When Zr2Pt2GaSb (I-42d) (at 2 GPa) is calculated with r²SCAN (remark: without LO-TO splitting), the top zone-centre optical mode is 241 1/cm.
We ran GGA-PBEsol on Ta3Mo3Al2C4 (tantalum molybdenum aluminum carbide) (P-3m1) (remark: without LO-TO splitting) and found that its top zone-centre optical mode is 704 1/cm.
We ran r²SCAN on Ga2In3N4As (R3m) (+1.5% [0001] uniaxial strain) (remark: without LO-TO splitting) and found that its top zone-centre optical mode is 647 1/cm.
We ran PET-OMat-S (machine-learned potential) on intermetallic V3Mo3Ni2 (R32) (remark: without LO-TO splitting) and found that its top zone-centre optical mode is 304 1/cm.